At the rMS-RPBEl level, a (010) slab of Ba<sub>6</sub>PtAs<sub>2</sub> (C2/m, no. 12) (9.2 Å thick film) shows a density of states within about 0.2 eV of the Fermi energy of 0.670 states/eV per atom. According to WC, a (11-20) slab of TiPd<sub>4</sub>Al<sub>3</sub> (R-3m, no. 166) (8.7 Å thick film) has a density of states within about 0.2 eV of the Fermi energy of 0.597 states/eV per atom.